Simulation summary

Calculations on cubic perovskite potassium cadmium fluoride with HSE06 yield a theoretical minimum direct band gap of 6.848 eV and a median photon energy of the optical transitions of 16.26 eV. With PET-OMAD-S+D3(BJ) (machine-learned potential), we obtain for AsGa5P2Sb2 (I-4m2, tetragonal) (at the lattice parameters of In5P2AsSb2) a C44 of 32.20 GPa, a ν (Hill average) of 0.057, a longitudinal sound velocity vl (polycrystalline) of 3.685 km s⁻¹, a transverse acoustic velocity vT in polycrystalline form of 2.525 km s⁻¹ and a Debye temperature from elastic constants of 268.2 K.